DFT-r2SCAN predicts that HfTiMoAu in P4mm, no. 99 has a Hf 5d orbital occupancy per atom of 3.0, a DOS-weighted average of E − EF over occupied Hf 5d states of -2.32 eV, a Ti 3d orbital occupancy per atom of 2.8, a DOS-weighted average of E − EF over occupied Ti 3d states of -1.62 eV, a Mo 4d orbital occupancy per atom of 5.5 and a DOS-weighted average of E − EF over occupied Mo 4d states of -1.76 eV. DFT-r2SCAN gives Pd₃Pt₄Al₂ in C2/m, no. 12 a Pd 4d orbital occupancy per atom of 9.3, a DOS-weighted average of E − EF over occupied Pd 4d states of -2.99 eV, a Pt 5d orbital occupancy per atom of 9.0, a DOS-weighted average of E − EF over occupied Pt 5d states of -3.38 eV, an Al 3p orbital occupancy per atom of 2.1 and a DOS-weighted average of E − EF over occupied Al 3p states of -4.41 eV. r2SCAN+rVV10 gives Hg3SiTe2F6 in C2/m a Hg 5d orbital occupancy per atom of 9.9, an occupied Hg 5d band center relative to the valence band maximum of -5.63 eV, a Si 3p orbital occupancy per atom of 0.6, an occupied Si 3p band center relative to the valence band maximum of -5.21 eV, a Te 5s orbital occupancy per atom of 1.9 and an occupied Te 5s band center relative to the valence band maximum of -10.42 eV. r2SCAN+rVV10 predicts that C₃₃H₃₃Fe₃MoO₃P₃ in R3, no. 146 has a C 2p orbital occupancy per atom of 2.8, an occupied C 2p band center relative to the valence band maximum of -5.21 eV, a P 3p orbital occupancy per atom of 3.1, an occupied P 3p band center relative to the valence band maximum of -4.66 eV, an O 2p orbital occupancy per atom of 4.5 and an occupied O 2p band center relative to the valence band maximum of -6.34 eV. DFT-r2SCAN gives CuRuO(AsO₄) in P1̄, no. 2 an As 4p orbital occupancy per atom of 1.2, an occupied As 4p band center relative to the valence band maximum of -7.45 eV, an O 2p orbital occupancy per atom of 4.9 and an occupied O 2p band center relative to the valence band maximum of -5.33 eV. r2SCAN+rVV10 gives La6Bi5Se in C2/m a La 5d orbital occupancy per atom of 2.0, a La 4f orbital occupancy per atom of 0.2, a DOS-weighted average of E − EF over occupied La 4f states of -1.72 eV, a Bi 6s orbital occupancy per atom of 1.6, a DOS-weighted average of E − EF over occupied Bi 6s states of -10.69 eV and a Bi 6p orbital occupancy per atom of 3.7. r2SCAN+rVV10 gives Tl₃Bi₃ZrTe₈ in R3̄m, no. 166 a Zr 4d orbital occupancy per atom of 2.7, an occupied Zr 4d band center relative to the valence band maximum of -2.32 eV, a Te 5s orbital occupancy per atom of 1.8, an occupied Te 5s band center relative to the valence band maximum of -10.70 eV, a Te 5p orbital occupancy per atom of 4.4 and an occupied Te 5p band center relative to the valence band maximum of -2.17 eV. DFT-r2SCAN gives BaSr₂Au₄ in Immm, no. 71 a Ba 5p orbital occupancy per atom of 6.0, a DOS-weighted average of E − EF over occupied Ba 5p states of -14.16 eV, an Au 5d orbital occupancy per atom of 9.9 and a DOS-weighted average of E − EF over occupied Au 5d states of -4.53 eV. DFT-r2SCAN predicts that Sc₂CoSn₂ in C2/m, no. 12 has a Sc 3d orbital occupancy per atom of 1.9, a DOS-weighted average of E − EF over occupied Sc 3d states of -1.75 eV, a Co 3d orbital occupancy per atom of 8.0, a DOS-weighted average of E − EF over occupied Co 3d states of -1.66 eV, a Sn 5s orbital occupancy per atom of 1.4 and a DOS-weighted average of E − EF over occupied Sn 5s states of -7.90 eV. DFT-r2SCAN gives La₂ScIn in I4/mmm, no. 139 a La 5d orbital occupancy per atom of 2.5, a DOS-weighted average of E − EF over occupied La 5d states of -1.22 eV, a La 4f orbital occupancy per atom of 0.1, a DOS-weighted average of E − EF over occupied La 4f states of -0.75 eV, a Sc 3d orbital occupancy per atom of 1.5 and a DOS-weighted average of E − EF over occupied Sc 3d states of -0.88 eV. DFT-r2SCAN predicts that YPd₂In in P6₃/mmc, no. 194 has an Y 4d orbital occupancy per atom of 1.9, a DOS-weighted average of E − EF over occupied Y 4d states of -2.47 eV, a Pd 4d orbital occupancy per atom of 9.3, a DOS-weighted average of E − EF over occupied Pd 4d states of -3.19 eV, an In 5s orbital occupancy per atom of 1.2 and a DOS-weighted average of E − EF over occupied In 5s states of -6.02 eV. DFT-r2SCAN predicts that ScFeCo₂C in P4/mmm, no. 123 has a C 2p orbital occupancy per atom of 3.6 and a DOS-weighted average of E − EF over occupied C 2p states of -5.40 eV. r2SCAN+U+rVV10 gives CsMn₂PdBr₈ in P1̄, no. 2 a Br 4p orbital occupancy per atom of 5.5 and an occupied Br 4p band center relative to the valence band maximum of -2.11 eV. DFT-r2SCAN gives TiTa₃C₄ in Pm3̄m, no. 221 a Ti 3d orbital occupancy per atom of 2.7, a DOS-weighted average of E − EF over occupied Ti 3d states of -3.80 eV, a Ta 5d orbital occupancy per atom of 3.7, a C 2p orbital occupancy per atom of 3.4 and a DOS-weighted average of E − EF over occupied C 2p states of -4.65 eV. DFT-r2SCAN gives PrIr₄B₄ in P4₂/n, no. 86 a Pr 5d orbital occupancy per atom of 2.1, a DOS-weighted average of E − EF over occupied Pr 5d states of -3.44 eV, an Ir 5d orbital occupancy per atom of 7.8, a DOS-weighted average of E − EF over occupied Ir 5d states of -4.02 eV, a B 2p orbital occupancy per atom of 2.5 and a DOS-weighted average of E − EF over occupied B 2p states of -5.29 eV. r2SCAN+U+rVV10 predicts that NH4Ti(C2O4)2·2H2O in P6422 has a C 2p orbital occupancy per atom of 1.4, an occupied C 2p band center relative to the valence band maximum of -7.03 eV, an O 2p orbital occupancy per atom of 4.7 and an occupied O 2p band center relative to the valence band maximum of -5.02 eV. DFT-r2SCAN gives TaPd₉In₂ in P4/mmm, no. 123 an In 5p orbital occupancy per atom of 1.9 and a DOS-weighted average of E − EF over occupied In 5p states of -3.64 eV. r2SCAN+rVV10 predicts that Ca₂Au₂Sb in Immm, no. 71 has an Au 5d orbital occupancy per atom of 9.8, a DOS-weighted average of E − EF over occupied Au 5d states of -5.18 eV, a Sb 5s orbital occupancy per atom of 1.8, a DOS-weighted average of E − EF over occupied Sb 5s states of -9.78 eV, a Sb 5p orbital occupancy per atom of 4.4 and a DOS-weighted average of E − EF over occupied Sb 5p states of -3.16 eV. DFT-r2SCAN predicts that La2Pd3P in Fmmm has a P 3p orbital occupancy per atom of 3.7 and a DOS-weighted average of E − EF over occupied P 3p states of -3.30 eV. DFT-r2SCAN predicts that Ta₄Ru₅Ga in P4/mmm, no. 123 has a Ga 4p orbital occupancy per atom of 2.2 and a DOS-weighted average of E − EF over occupied Ga 4p states of -4.39 eV. DFT-r2SCAN gives Co2Si-type Ni₂Ge a Ni 3d orbital occupancy per atom of 8.9, a DOS-weighted average of E − EF over occupied Ni 3d states of -2.24 eV, a Ge 4s orbital occupancy per atom of 1.5, a DOS-weighted average of E − EF over occupied Ge 4s states of -10.16 eV, a Ge 4p orbital occupancy per atom of 3.1 and a DOS-weighted average of E − EF over occupied Ge 4p states of -4.88 eV. r2SCAN+U gives CrGeVO₆ in P4₂nm, no. 102 a Cr 3d orbital occupancy per atom of 4.0, an occupied Cr 3d band center relative to the valence band maximum of -2.35 eV, a Ge 4s orbital occupancy per atom of 0.6, an occupied Ge 4s band center relative to the valence band maximum of -8.47 eV, a Ge 4p orbital occupancy per atom of 0.9 and an occupied Ge 4p band center relative to the valence band maximum of -5.76 eV. DFT-r2SCAN predicts that MgInGa₂ in Cmcm, no. 63 has an In 5s orbital occupancy per atom of 1.2, a DOS-weighted average of E − EF over occupied In 5s states of -4.75 eV, an In 5p orbital occupancy per atom of 1.8, a DOS-weighted average of E − EF over occupied In 5p states of -4.08 eV, a Ga 4s orbital occupancy per atom of 1.3 and a DOS-weighted average of E − EF over occupied Ga 4s states of -5.93 eV. DFT-r2SCAN predicts that ScZrAl2 in Pmmm has a Sc 3d orbital occupancy per atom of 1.9, a DOS-weighted average of E − EF over occupied Sc 3d states of -1.65 eV, a Zr 4d orbital occupancy per atom of 3.2, a DOS-weighted average of E − EF over occupied Zr 4d states of -1.79 eV, an Al 3p orbital occupancy per atom of 2.3 and a DOS-weighted average of E − EF over occupied Al 3p states of -2.60 eV. r2SCAN+rVV10 predicts that Rb₄HgBi₂ in R3̄m, no. 166 has a Bi 6p orbital occupancy per atom of 4.5 and an occupied Bi 6p band center relative to the valence band maximum of -0.67 eV. r2SCAN+rVV10 gives Rb₂Sc₂ZrTe₆ in C2/m, no. 12 a Te 5p orbital occupancy per atom of 4.7 and an occupied Te 5p band center relative to the valence band maximum of -2.33 eV. DFT-r2SCAN gives Y₂RhPt₃Ge₄ in P4̄m2, no. 115 a Ge 4s orbital occupancy per atom of 1.4, a DOS-weighted average of E − EF over occupied Ge 4s states of -9.49 eV, a Ge 4p orbital occupancy per atom of 2.9 and a DOS-weighted average of E − EF over occupied Ge 4p states of -4.18 eV. r2SCAN+rVV10 gives Ba₂AcAg₅Se₆ in C2/m, no. 12 an Ag 4d orbital occupancy per atom of 9.8, an occupied Ag 4d band center relative to the valence band maximum of -3.70 eV, a Ba 5p orbital occupancy per atom of 6.0, an occupied Ba 5p band center relative to the valence band maximum of -13.00 eV, an Ac 6d orbital occupancy per atom of 2.0 and an Ac 5f orbital occupancy per atom of 0.5. r2SCAN+rVV10 gives Cs₃Ag₂Br₇ in I4/mmm, no. 139 a Cs 5p orbital occupancy per atom of 6.0, a DOS-weighted average of E − EF over occupied Cs 5p states of -7.11 eV, an Ag 4d orbital occupancy per atom of 9.6, a DOS-weighted average of E − EF over occupied Ag 4d states of -3.69 eV, a Br 4p orbital occupancy per atom of 5.6 and a DOS-weighted average of E − EF over occupied Br 4p states of -1.84 eV. DFT-r2SCAN predicts that Sc₂Zr₄In₃C₃ in C2/c, no. 15 has an In 5p orbital occupancy per atom of 2.3, a DOS-weighted average of E − EF over occupied In 5p states of -2.04 eV, a C 2p orbital occupancy per atom of 3.3 and a DOS-weighted average of E − EF over occupied C 2p states of -2.82 eV. DFT-r2SCAN gives Li₄AgNp₃Se₈ in R3̄m, no. 166 an Ag 4d orbital occupancy per atom of 9.8, a DOS-weighted average of E − EF over occupied Ag 4d states of -3.52 eV, a Np 6d orbital occupancy per atom of 2.2, a Np 5f orbital occupancy per atom of 4.0, a DOS-weighted average of E − EF over occupied Np 5f states of -1.09 eV and a Se 4p orbital occupancy per atom of 4.7. DFT-r2SCAN predicts that Ba₄Fe₃S₆F₄ in Pnma, no. 62 has a Ba 5p orbital occupancy per atom of 6.0, an occupied Ba 5p band center relative to the valence band maximum of -11.67 eV, a Fe 3d orbital occupancy per atom of 6.2, an occupied Fe 3d band center relative to the valence band maximum of -3.53 eV, a S 3p orbital occupancy per atom of 5.1 and an occupied S 3p band center relative to the valence band maximum of -2.18 eV.